DFT results

- Nb2CoAl3 in R-3m: RPA@r²SCAN ΔH<sub>f</sub> -0.43 eV/atom
- Sr<sub>2</sub>AuP in R3m: PBEsol volume 30.5 A^3/atom